Compound & Space group & Case & measured & Method & Remark & Result \\
\hline
Zr22InSb & P-6m2 & no spin & - & r²SCAN & - & E$_{form}$ -0.10 eV per atom \\
Nd$_{2}$InTe & No. 63 & - & - & r²SCAN & - & density 6.99 g/cm3; energy relative to competing phases -13 meV atom⁻¹; density of states at the Fermi level 0.50 per eV per atom \\
RbNi2In9 & P6/mmm & (0001) surface & - & r²SCAN & - & adsorption energy of intact H$_{2}$ (r²SCAN) -0.07 eV \\
(012)-oriented NdSbO$_{4}$ surface & P2$_{1}$/c, No. 14 & - & - & r²SCAN & - & γ$_{surf}$ 1.16 J/m² \\
Ti$_{4}$Bi$_{2}$O$_{11}$ & C2/c, No. 15 & - & density = 6.1 g/cm³ (single crystal, pycnometric) & r²SCAN & - & density 6.24 g/cm3; energy relative to competing phases -5 meV atom⁻¹; E$_{coh}$ 5.96 eV per atom \\
Al$_{3}$Ca$_{3}$SbSi$_{2}$O$_{14}$ & P321, No. 150 & interstitial fluorine atom ($\mathrm{F_{i}}$) & - & r²SCAN, against HSE06's band edges & - & acceptor CTL w.r.t. VBM 2.56 eV; min(E$_{T}$ − E$_{V}$, E$_{C}$ − E$_{T}$) for the deepest defect level 2.56 eV \\
NdNiAl$_{4}$ & No. 63 & (010) face & - & RPBE & - & ΔE_H (RPBE) -0.19 eV \\
Mn2V3O8 & C2/m & - & - & HSE06 & - & largest site-resolved magnetic moment 4.17 Bohr magnetons; saturation magnetization 0.00 T; min(E$_{non}$-FM) − E$_{FM}$ -8 meV per magnetic atom \\
Pb$_{2}$CaO$_{2}$Br$_{2}$ & C2/m, No. 12 & - & - & G0W0 from r²SCAN & - & calculated G₀W₀ gap 3.90 eV \\
InSbTe$_{3}$ & P2$_{1}$/m, No. 11 & - & - & HSE06 with spin-orbit coupling & - & decrease in the HSE06 bandgap on including SOC 0.00 eV \\
Ti$_{2}$NdLiO$_{6}$ & Pmc2$_{1}$, No. 26 & - & - & HSE06 & 4f levels left out & calculated minimum direct energy gap 4.81 eV \\
InAsS4 & I-4 & - & - & HSE06 & - & calculated band-gap energy 2.93 eV \\
Pt$_{8}$Ba$_{8}$Te$_{8}$SO$_{47}$ & P1, No. 1 & - & - & r²SCANh & - & volume 15.5 A^3/atom \\
(011)-oriented AuPdY surface & Cmcm, No. 63 & - & - & r²SCAN & - & workfunction 3.62 eV \\
(01-15)-oriented CaMgFe$_{2}$Ti$_{2}$P$_{6}$O$_{24}$ surface & R3, No. 146 & - & - & r²SCAN+U & perhaps lowered by a distortion & γ$_{surf}$ 0.82 J/m² \\
(101)-oriented VAc$_{3}$N$_{5}$ surface & I4/mcm, No. 140 & - & - & r²SCAN & - & γ$_{surf}$ 1.01 J/m² \\